First-principles data

According to r²SCAN, Ca2Sc2O5 (C2/m) has a ⟨d⟩ from the Ca site to its 7 NNs of 2.451 Å.